{"formula": "c-elemental silicon", "case": "gold on a lattice site adjacent to antimony on a lattice site, charge +1, spin 1/2, about Cs symmetry, nucleus: Si with 3 Si at 2.32 to 2.35 Å and 1 Au at 2.42 Å, with the most spin", "xc": "r2SCAN on HSE06 geometries", "remark": "the ground state is unsure; the isotropic part lacks core polarization", "isotropic ²⁹Si hyperfine coupling a [MHz]": -88.5, "axial ²⁹Si hyperfine coupling b (A∥ = a + 2b) [MHz]": -31.1}
{"formula": "4H-carborundum", "sg": "P63mc", "case": "mercury on the silicon site, 4H polytype, charge -1, spin 1/2, on the hexagonal site of Si, about C1 symmetry, nucleus: Si with 4 C at 1.84 to 1.90 Å, 1.84 Å from the atom with the most spin, mean of 2 alike", "xc": "r2SCAN on HSE06 geometries", "remark": "the isotropic part lacks core polarization", "isotropic ²⁹Si hyperfine coupling a [MHz]": 19.5, "axial ²⁹Si hyperfine coupling b (A∥ = a + 2b) [MHz]": -0.22}